{"compound": "Al3Ir2NiY3", "space_group": "P-62m", "method": "r²SCAN", "states at Fermi level with spin-orbit coupling [per eV per atom]": 0.60, "cohesive energy with spin-orbit coupling [eV/atom]": 5.32}
{"compound": "Sn3GaAg", "space_group": "C2/m", "method": "r²SCAN", "states at Fermi level with spin-orbit coupling [per eV per atom]": 0.35}
{"compound": "Y3ZrSb4", "space_group": "P2/c", "method": "r2SCAN+rVV10", "states at Fermi level with spin-orbit coupling [per eV per atom]": 0.31}
{"compound": "Sr5Ba2Sb3O2", "space_group": "I4/mmm", "method": "r2SCAN+rVV10", "states at Fermi level with spin-orbit coupling [per eV per atom]": 0.40}
{"compound": "Ru3VTa4", "space_group": "Pmmm", "method": "r²SCAN", "states at Fermi level with spin-orbit coupling [per eV per atom]": 0.50, "cohesive energy with spin-orbit coupling [eV/atom]": 7.02}
{"compound": "Cu6Pd12Ta", "space_group": "R-3", "method": "r²SCAN", "states at Fermi level with spin-orbit coupling [per eV per atom]": 0.36}
{"compound": "Zn4Pt3Ni2", "space_group": "C2/m", "method": "r²SCAN", "states at Fermi level with spin-orbit coupling [per eV per atom]": 0.42, "cohesive energy with spin-orbit coupling [eV/atom]": 3.76}
{"compound": "Pt3Ca3Si", "space_group": "C2/m", "method": "r²SCAN", "states at Fermi level with spin-orbit coupling [per eV per atom]": 0.40, "cohesive energy with spin-orbit coupling [eV/atom]": 4.73}